First-principles data

When Zn substituting for Ti in karrooite (MgTi2O5) (Cmcm) (1 in 12) is calculated with HSE, the theoretical widest band gap in the vicinity of the Fermi level is 1.874 eV, the theoretical energy of the lowest unoccupied state relative to the highest occupied state is 0.913 eV, the total spin magnetic moment of the cell is 2 μ_B and the maximum local spin moment is 0.714 μ_B. When undoped MgTi2O5 (pseudobrookite, Cmcm) is measured, the band gap is 3.4 eV.
We ran GGA-PBEsol on 6H-Ta2SrBa3O9 and found that its theoretical widest band gap in the vicinity of the Fermi level is 4.197 eV and its theoretical energy of the lowest unoccupied state relative to the highest occupied state is 4.197 eV.
When NaRb2AsF6 (Fm-3m) is calculated with SCAN+rVV10, the theoretical widest band gap in the vicinity of the Fermi level is 4.962 eV and the theoretical energy of the lowest unoccupied state relative to the highest occupied state is 4.962 eV.
We ran HSE on a neutral Zn-on-Cd antisite (next to 1 S and 3 Se) in ordered Cd0.25Zn0.75S0.75Se0.25 (P3m1) (48-atom host supercell) and found that its theoretical widest band gap in the vicinity of the Fermi level is 1.953 eV and its theoretical energy of the lowest unoccupied state relative to the highest occupied state is 1.953 eV.
When a Ca-on-Zn substitution in ZnTe (P6_422) (substituted fraction x = 1/12) is calculated with RS-DDH, the theoretical widest band gap in the vicinity of the Fermi level is 0.992 eV and the theoretical energy of the lowest unoccupied state relative to the highest occupied state is 0.992 eV. In the lab, undoped ZnTe (F-43m) shows a band gap of 2.3 eV (300 K).
When a Sn-on-Si substitution in Ge5Si (R32) (substituted fraction x = 1/8) is calculated with HISS+SOC, the theoretical widest band gap in the vicinity of the Fermi level is 0.794 eV and the theoretical energy of the lowest unoccupied state relative to the highest occupied state is 0.794 eV.
When a Zn-on-Ag substitution in AgMg2O6I (R3) (substituted fraction x = 1/4) is calculated with GGA-PBEsol, the theoretical widest band gap in the vicinity of the Fermi level is 1.505 eV and the theoretical energy of the lowest unoccupied state relative to the highest occupied state is 0.000 eV.
We ran HSE on an Y-on-Ca substitution in Lu2CaO4 (Cmcm) (substituted fraction x = 1/4) and found that its theoretical widest band gap in the vicinity of the Fermi level is 4.254 eV and its theoretical energy of the lowest unoccupied state relative to the highest occupied state is 0.000 eV.